| Compound | Symmetry | System | Theory | Remark | Result |
|---|---|---|---|---|---|
| (0 1 0) In2IrNd surface | Cmcm, orthorhombic | terminated by Nd over 2 In | r²SCAN | - | outer atoms move out from slab middle (Nd) -0.21 Å |
| (1 0 1) In2Ba4Te2S5 surface | P4/mbm, tetragonal | terminated by Ba over Te | r2SCAN+rVV10 | - | outer atoms move out from slab middle (Ba) -0.39 Å |
| (1 0 0) Nb8BaO14 surface | Pbam, orthorhombic | terminated by 3 O over O, from the bulk band edges | HSE | - | ionization potential 6.1 eV |
| SrBa2As4 | Fdd2, orthorhombic | carbon substitutional on arsenic (CAs), site multiplicity 16, Wyckoff letter b, coordinates 0.08, 0, 0.01 | r2SCAN+rVV10 with HSE06 band edges | - | unpaired electrons (charge +1) 0.00; unpaired electrons (charge 0) 1; unpaired electrons (charge -1) 0.00 |
| monoclinic ZrO2 | P2_1/c, monoclinic | calcium substitutional on zirconium paired with a silicon substitutional on zirconium (CaZr–SiZr) | HSE | some electrons of Ca_Zr–Si_Zr(-3) may be the host's own; some electrons of Si_Zr(-2) may be the host's own | binding energy (positive if they attract) (Fermi level at the conduction band's bottom) -0.19 eV |
| Pb3Li14Rb2O14 | Immm, orthorhombic | chromium substitutional on lithium (CrLi), 8l Wyckoff site, x = 0, y = 0.35, z = 0.27, chemical potential limit most favouring the defect | r2SCAN with HSE06 band edges | - | formation energy with Fermi level in mid gap 3.13 eV |
| YAP (AlYO3) | - | oxygen-site vacancy (VO), Wyck. 4c, x/a = 0.48, y/b = 0.25, z/c = 0.58 | r2SCAN with HSE06 band edges | further charges may be stable | unpaired electrons (charge +2) 0.00; unpaired electrons (charge +1) 1; unpaired electrons (charge 0) 0.00; unpaired electrons (charge -1) 1; unpaired electrons (charge -2) 2 |
| (0 1 0) FeC6H2O4N2·2H2O surface | P-1, triclinic | terminated by H over O, H and O | r2SCAN+rVV10 | - | outer atoms move out from slab middle (H) 0.08 Å |
| Bi2SrO6 | P-31m, trigonal | lanthanum substitutional on strontium (LaSr), equilibrated with the crystal's decomposition phases | r2SCAN with HSE06 band edges | further charges may be stable | formation energy with Fermi level in mid gap -0.87 eV |
| MgHgCd2S4 | I-42m | Cd vacancy, in the growth that favours it most | r2SCAN+rVV10 with HSE06 band edges | - | formation energy with Fermi level at valence band top (charge +4) 0.95 eV; formation energy with Fermi level at valence band top (charge +3) 0.93 eV; formation energy with Fermi level at valence band top (charge +2) 0.99 eV; formation energy with Fermi level at valence band top (charge +1) 2.12 eV; formation energy with Fermi level at valence band top (charge 0) 2.55 eV; formation energy with Fermi level at valence band top (charge -1) 3.37 eV |
| (1 1 1) Al2GaN3 surface | Cm, monoclinic | terminated by Al3N3 over Ga2AlN3, from the bulk band edges | HSE | - | electron affinity 1.9 eV |
| Tb4PtGa12 | Im-3m | (100) surface, ending in half a plane of Ga over Tb4Ga2 and, on the other side, ending in half a plane of Ga over PtGa8 | r²SCAN | - | mean surface energy 1.26 J/m²; mean tensile surface stress averaged over directions 1.1 N/m |
| (1 1 0) RhCo2YSi2 surface | Imma, orthorhombic | terminated by Co over Y | r²SCAN | - | work function 3.4 eV |
| Sc2Pr2BaO7 | P4_2/mnm, tetragonal | oxygen-site vacancy (VO), Wyckoff 8j, x = 0.31, y = 0.31, z = 0.29 | HSE | further charges may be stable; 4f levels left out | transition level above valence band (+2/+1) 3.13 eV; transition level below conduction band (+2/+1) 2.05 eV; transition level above valence band (+1/0) 4.00 eV; transition level below conduction band (+1/0) 1.18 eV |
| wurtzite BeO | - | diffusion of interstitial chromium, triply positive, unpaired electrons: 3 | HSE | - | migration barrier (within the (0 0 1) plane) 2.01 eV |
| CaF2 | Fm-3m, cubic | sodium substitutional on calcium paired with an oxygen substitutional on fluorine (NaCa–OF) | r²SCAN | the host may rearrange around Na_Ca–O_F(+1); the host may rearrange around Na_Ca–O_F(0) | transition level above valence band (+1/0) 0.80 eV |